According to HSE06, an interstitial O2 molecule in amorphous In-Ga-Zn oxide (In:Ga:Zn = 1:3:6) (at a site beside a void where it rests at charge 0 as a triplet O2 molecule, with O bonded to no metal, and O bonded to no metal) (remark: a learned potential made the glass; not checked against measurements, and a related check on crystals missed; one site in one model; includes a lasting rearrangement of the glass) has a (0/-2) charge transition level below the CBM of 0.81 eV, a (0/-1) charge transition level below the CBM of 0.89 eV and a (-1/-2) charge transition level below the CBM of 0.73 eV.
According to PBEsol (partly with r²SCAN force constants) + T-matrix, H on C's site in 4H-SiC [P63mc] (4H polytype, quasi-cubic (k) C site, charge +1, H relaxed off the site) (remark: not checked against measurements; the defect's scattering is probably a little low; a weak resonance can come from the cell's size; from a small supercell, whose images affect the defect strongly; rough, as an atom is too loosely held to be harmonic) has a resonant frequency of phonon–defect scattering of 3.5 THz.
At the LDA on r²SCAN+rVV10 geometries level, a freestanding (0001)-oriented film of wurtzite GaN (P63mc, 3 cation layers thick) (adsorption of OH⁻ at the positive polar face and H⁺ at the opposite face, each at an areal density of 3 per 35 Å², 2×2 cell) (remark: not checked against measurements; sensitive to the arrangement of H) shows an E_vac(P+ face) − E_vac(P− face) of 2.41 eV.
At the r²SCAN+rVV10 level, Si2Cl6 adsorbed on amorphous Al2O3 with 7.2 F per nm² (non-dissociative adsorption, θ = 0.90 nm⁻²) (remark: one small patch, and a learned potential made the glass; the surface is metastable, as it has a lower form) shows a shortest Cl_ads–Al_surf bond distance of 2.73 Å, a largest Δr(Si–Cl) upon adsorption of 0.052 Å and a largest-magnitude change in Si-Si bond length on adsorption (signed) of 0.036 Å.